First-principles data

[MACE-MPA-0 (machine-learned potential)] PtFeSc2 [Fm-3m, #225], neutral Sc vacancy (V_Sc), vs. pure elements, 32 atoms/cell: ΔEf = 3.19 eV
[DFT (r2SCAN)] Mn3MoTi2 [P4/mmm, #123]: formation energy per atom = -0.06 eV/atom
[DFT (LDA)] IrMnTaTi, film, in (110) orientation,, around 9 angstroms thick, outermost iridium swapped out for palladium: electronic density of states near the Fermi level (within about 0.2 eV) = 0.676 states/eV per atom
[DFT-PBEsol] TaZr2HfN4 [P-6m2, #187], neutral Hf on the Ta site (Hf_Ta), vs. pure elements, 32 atoms/cell: ΔEf = -1.29 eV
[hybrid DFT (HSE06)] AlCuPt2 [P4/mmm, #123], Li incorporated on the Al sublattice (Li_Al), doped with 12.5% lithium: electronic density of states near the Fermi level (within about 0.4 eV) = 0.182 states/eV per atom
[MS0] YPd4P2 [P42/mnm], neutral P vacancy, 28-atom cell: electronic density of states near the Fermi level (within about 0.4 eV) = 0.538 states/eV per atom
[optB88-vdW] Ta2ZrK3O9 [P-3m1, #164], neutral O self-interstitial (O_i), 45-atom host supercell: electronic density of states near the Fermi level (within about 0.4 eV) = 0.468 states/eV per atom
[PBEsol+DMFT] RhNaRb2Br6 [P-3m1, #164]: maximum dynamically screened moment of a d shell in the paramagnetic state = 0.000 μB, largest unscreened (instantaneous) d-shell local moment = 1.120 μB
[hybrid DFT (HSE06)] chalcopyrite copper gallium telluride [I-42d, #122], Sc incorporated on the Ga sublattice (Sc_Ga), 1 out of 8: theoretical max. energy gap near EF = 1.425 eV, theoretical gap between the highest occupied and lowest unoccupied levels = 1.425 eV [lab value: undoped CuGaTe2 (chalcopyrite, I-42d): band gap = 1.23 eV]
[BEEF-vdW] CdZn3S3Te [Cm], (010) surface, 9.9 Å film: CBM depth below vacuum = 4.03 eV
[WC] MnLiF4 [P2_1/c, #14]: net spin moment = 0.67 μ_B/atom
[DFT-PBEsol] PtMn3 [Pm-3m, #221], Li incorporated on the Mn sublattice (Li_Mn), 1 out of 24 (remark: doubtful): electronic density of states near the Fermi level (within about 0.4 eV) = 0.807 states/eV per atom, DOS spin polarization near EF = -13.59 %, highest spin moment of any atom = 2.725 μB
[SOGGA] GeS2 (germanium disulfide) [I-42d, #122], Be incorporated on the Ge sublattice (Be_Ge), 1 out of 10 (remark: doubtful: it includes the strain energy of another functional's geometry): energy of substitution = 1.59 eV
[GAM] beta-B3Si, Cr incorporated on the B sublattice (Cr_B) (site 2 of 4), 1 out of 24 (remark: doubtful: it includes the strain energy of another functional's geometry): energy of substitution = 4.27 eV
[r²SCAN+D3(BJ)] chalcopyrite magnesium silicon phosphide, Re incorporated on the Mg sublattice (Re_Mg), 1 out of 16: energy of substitution = 3.59 eV
[DFT (LDA)] RhIr3 [P6_3/mmc, #194], (0001) face, 11.0-Å-thick slab: work function = 5.61 eV
[HSE06+D3] Bi2Se2Te [R3m, #160], 2D sheet, 3L: nearest-neighbor distance averaged over all atoms = 2.961 Å, vertical distance between the top and bottom atoms = 27.12 Å, mean interlayer distance = 10.03 Å
[DFT (r2SCAN)] ZnPdNbTi [P4mm, #99], neutral Zn vacancy (V_Zn), 32-atom host supercell: average outward displacement of the defect's nearest neighbors = -0.014 Å, largest atomic shift in the host crystal = 0.028 Å
[hybrid DFT (HSE06)] PtLaI, S incorporated on the I sublattice (S_I) in a sheet, 1 out of 8: theoretical max. energy gap near EF = 0.899 eV, theoretical gap between the highest occupied and lowest unoccupied levels = 0.000 eV
[r²SCAN+rVV10] TaNb4VC3 [P3m1], N substituting for C (next to 3 Nb and 3 V), 1 in 12: electronic density of states near the Fermi level (within about 0.4 eV) = 0.400 states/eV per atom
[DFT-PBEsol] Pt3CaB [P-6m2, #187], neutral Pt on the B site (Pt_B), 30-atom host supercell: electronic density of states near the Fermi level (within about 0.4 eV) = 0.318 states/eV per atom
[DFT (r2SCAN)] GaInRb2As2O [Cm, #8]: mean shortest distance from In to any other atom = 2.110 Å, mean shortest distance from Ga to any other atom = 1.867 Å
[hybrid DFT (HSE06)] Ta2WMo8 [C2/m], (001) surface, 13.6 Å film (remark: doubtful: it includes the strain energy of another functional's geometry): surface energy σ = 3.67 J/m^2
[DFT (r2SCAN)] SrGe2P2 [R-3m, #166], S incorporated on the P sublattice (S_P), 1 out of 14: electronic density of states near the Fermi level (within about 0.4 eV) = 0.190 states/eV per atom
[r²SCAN+SOC] ZrMgSb2 [P-3m1, #164], (10-10) face, 7.1-Å-thick slab (remark: doubtful: it includes the strain energy of another functional's geometry): surface energy σ = 0.81 J/m^2
[HSE12s] C15 Cr2Ta: electronic density of states near the Fermi level (within about 0.4 eV) = 0.599 states/eV per atom
[MACE-MPA-0 (machine-learned potential)] AlGa3Sc2N6 [C2/m, #12], (100) face, 9.1-Å-thick slab: surface energy σ = 1.65 J/m^2
[hybrid DFT (HSE06)] FeMg2BaH8 [P-3m1, #164], (10-10) face, 3.9-Å-thick slab: CBM depth below vacuum = 1.48 eV
[DFT (r2SCAN)] Cu2Ru3TaTi4 [R3m, #160], (11-20) face, 6.5-Å-thick slab: work function = 4.38 eV
[DFT (LDA)] CdZn3Se2Te2 [P3m1], (11-20) surface, 8.4 Å film: IP = 5.60 eV
[DFT (LDA)] La3LuO6 [R-3]: theoretical max. energy gap near EF = 3.537 eV, theoretical gap between the highest occupied and lowest unoccupied levels = 3.537 eV
[hybrid DFT (HSE06)] Mn2B (dimanganese boride) [Fddd, #70]: electronic density of states near the Fermi level (within about 0.4 eV) = 0.563 states/eV per atom